NbSnS2 (P63/mmc), P substituting for S, 1 in 16 by PBE (remark: doubtful) → density of states within about 0.4 eV of the Fermi level 0.362 states/eV per atom
Hf4ZrN5 (I4/mmm) by optB86b-vdW → density of states within about 0.4 eV of the Fermi level 0.306 states/eV per atom
NiIn2 (Fm-3m), neutral In vacancy, 24-atom cell by PBEsol → density of states within about 0.4 eV of the Fermi level 0.462 states/eV per atom
cubic RuPtAl2 (Fm-3m, #225), gallium incorporated on the aluminum sublattice (Ga_Al), Ga doping level: 25% by r2SCAN → density of states within about 0.4 eV of the Fermi level 0.339 states/eV per atom
D022 TiAl3 (I4/mmm), neutral Ti vacancy, 36-atom cell by r2SCAN → density of states within about 0.4 eV of the Fermi level 0.418 states/eV per atom
Ti2SiGe (Pmmm), neutral Ti vacancy (site 1 of 2), 32-atom cell by PBEsol → density of states within about 0.4 eV of the Fermi level 0.694 states/eV per atom
orthorhombic RuNbO4 (Cmmm, #65) by LAK → density of states within about 0.4 eV of the Fermi level 0.536 states/eV per atom
monoclinic PdNiGeSi (P21, #4) by r²SCAN+rVV10 → density of states within about 0.4 eV of the Fermi level 0.321 states/eV per atom
Hf2Ti2C3N (R-3m), Mn substituting for Ti, 1 in 8 by PBE → density of states within about 0.4 eV of the Fermi level 0.180 states/eV per atom, spin polarisation near the Fermi level -11.03 %, net spin moment of the cell 2.024 μB, largest spin moment on one atom 2.174 μB
W2MoN3 (Pmn21), O substituting for N (next to 3 Mo and 3 W), 8.33% O by PBE → density of states within about 0.4 eV of the Fermi level 0.466 states/eV per atom
rhombohedral Zr3Mo3Si2 (R32, #155), zinc incorporated on the silicon sublattice (Zn_Si), -2% biaxial strain in the (0001) plane (cubic {111}), 25% Zn substitution by LDA → density of states within about 0.4 eV of the Fermi level 0.979 states/eV per atom
gamma-TiCu by r²SCAN+rVV10 → density of states within about 0.4 eV of the Fermi level 0.567 states/eV per atom
monoclinic HfTa2C3 (P2/m, #10), silicon incorporated on the carbon sublattice (Si_C) (site 2 of 4), Si doping level: 8.33% by r2SCAN → density of states within about 0.4 eV of the Fermi level 0.282 states/eV per atom
CuAl7 (R-3m) by LDA → density of states within about 0.4 eV of the Fermi level 0.366 states/eV per atom
Cu, substitutional lithium (Li_Cu), 1 out of 27 by r2SCAN → density of states within about 0.4 eV of the Fermi level 0.276 states/eV per atom
trigonal Ta2Mo2CN3 (P3m1, #156) by SCAN → density of states within about 0.4 eV of the Fermi level 0.355 states/eV per atom
tetragonal Sr5Si2Se (P4/mmm, #123) by PBEsol → density of states within about 0.4 eV of the Fermi level 0.657 states/eV per atom
HfTaSe4, 2D form by LDA (remark: doubtful) → density of states within about 0.4 eV of the Fermi level 0.404 states/eV per atom
NbSSe, tantalum incorporated on the niobium sublattice (Ta_Nb) in a sheet, +1% in-plane biaxial strain, 8.33% Ta doping by PBE (remark: doubtful) → density of states within about 0.4 eV of the Fermi level 0.692 states/eV per atom
CaMn2Sb2 (P-3m1), neutral Ca-on-Sb antisite, under -2.4% of biaxial strain in the (0001) plane (on the ordered crystal's own axes), 30-atom cell by r2SCAN (remark: doubtful) → density of states within about 0.4 eV of the Fermi level 0.370 states/eV per atom, spin polarisation near the Fermi level 12.96 %
monoclinic Fe3NiAu4 (P2/m, #10) by LDA → density of states within about 0.4 eV of the Fermi level 0.947 states/eV per atom, spin polarisation near the Fermi level -57.47 %, largest spin moment on one atom 2.678 μB
tetragonal WSi2 (I4/mmm, #139), neutral interstitial boron atom (B_i), 27-site supercell by LDA → density of states within about 0.4 eV of the Fermi level 0.224 states/eV per atom
Sc3Hf2ZrFeTe2 (Amm2) by PBEsol → density of states within about 0.4 eV of the Fermi level 0.986 states/eV per atom, spin polarisation near the Fermi level -0.68 %
triclinic Li9Al4 (P-1, #2) by PBEsol → density of states within about 0.4 eV of the Fermi level 0.267 states/eV per atom
tetragonal La4MnFe3Si4 (I-42m, #121) by PBEsol → density of states within about 0.4 eV of the Fermi level 0.918 states/eV per atom, spin polarisation near the Fermi level -22.70 %, largest spin moment on one atom 1.430 μB, energy of mixing from LaFeSi and LaMnSi in the P4/nmm structure 7.255 meV/atom
HfZr2N3 (P-3m1), Pb substituting for Zr, 1 in 8 by r2SCAN → density of states within about 0.4 eV of the Fermi level 0.278 states/eV per atom
cubic LiYCu4 (F-43m, #216), iron incorporated on the copper sublattice (Fe_Cu), 1 out of 16 by vdW-DF → density of states within about 0.4 eV of the Fermi level 0.572 states/eV per atom, spin polarisation near the Fermi level -12.27 %, net spin moment of the cell 2.029 μB, largest spin moment on one atom 2.193 μB
HfTi7N4 (Amm2) by r²SCAN+rVV10 → density of states within about 0.4 eV of the Fermi level 0.458 states/eV per atom
tetragonal LiCuZr4Sb6 (I-42m, #121) by PBEsol → density of states within about 0.4 eV of the Fermi level 0.558 states/eV per atom
TaSn2S5Se (P3m1) by PBE → density of states within about 0.4 eV of the Fermi level 0.223 states/eV per atom
trigonal HfMoSi2C4 (P3m1, #156), neutral silicon vacancy (V_Si) (site 1 of 2), 32-site supercell by PBEsol → density of states within about 0.4 eV of the Fermi level 0.369 states/eV per atom
hexagonal NbWSe4 (P-6m2, #187), neutral selenium vacancy (V_Se) (next to 3 Nb), 24-site supercell by rVV10 → density of states within about 0.4 eV of the Fermi level 0.271 states/eV per atom